According to r²SCAN+rVV10, Eu2CoO4 (europium cobalt oxide) (space group I4/mmm) has a ρ_calc of 8.48 g/cm³, a decomposition energy (negative if stable) of 10 meV atom⁻¹, a cohesion energy of 5.71 eV atom⁻¹ and a DOS(EF) of 1.21 per eV per atom.
At the r2SCAN level, UCo2B2 (space group I4/mmm) shows a bulk modulus B of 148 GPa.
At the r2SCAN level, Ra2PaSbO6 (space group R3) shows a formation enthalpy of -2.87 eV atom⁻¹.
According to r2SCAN, Li2Mg4GeAs2 (space group Imm2) has a mean atomic volume of 20.3 A^3/atom.
According to HSE06, intermetallic Cs6Tl2Pb7 (space group P1) has a calculated direct band gap of 0.81 eV.
At the a learned potential, which relaxed it where DFT didn't level, FeTiSiO5 (space group C2/c) shows a MLIP-relaxed volume of 11.19 A^3/atom, a MLIP formation energy of the MLIP-relaxed structure of -2.785 eV atom⁻¹ and a MLIP E_hull (MLIP-relaxed structure) of 24 meV atom⁻¹.
At the r2SCAN level, K2FeH5 (potassium iron hydride) (space group C2/m) shows a mean atomic volume of 13.6 A^3/atom.
At the r²SCAN+U level, Cs7V2I5Br6 (space group C2/m) shows a largest atomic magnetic moment of 2.52 μB, a saturation magnetization of 0.00 T and an energy change from FM to the most stable non-FM ordering of -121 meV per magnetic atom.